Simulation summary

monoclinic HfO2 (space group P21/c), W on Hf's site next to a vacancy of Hf, charge -3, spin 1/2, about C1 symmetry, nucleus: W with 7 O at 1.81 to 2.31 Å, part of the defect and with the most spin by DD-PBE0 on HSE06 geometries => net spin within the atom's Voronoi cell 0.724 electrons
4H-SiC (space group P63mc), As on Si's site next to vanadium (V, which isn't a vacancy) on Si's site, 4H polytype, charge 0, spin 1, on the hexagonal site of Si and the quasi-cubic site of Si, about Cs symmetry, nucleus: V with 4 C at 2.01 to 2.07 Å, part of the defect and with the most spin by HSE06 hybrid DFT => net spin within the atom's Voronoi cell 1.868 electrons, site-projected net spin of s character (PAW sphere) 0.016 electrons, PAW-sphere p spin population of the atom 0.007 electrons, d-orbital spin population in the atom's PAW sphere 1.803 electrons
elemental silicon-I, substitutional indium atom next to a substitutional gold atom (InSi–AuSi), charge +1, spin 1/2, about Cs symmetry, nucleus: Si with 4 Si at 2.35 to 2.36 Å, 3.76 Å from the atom with the most spin by PBEsol on HSE06 geometries => net spin within the atom's Voronoi cell 0.019 electrons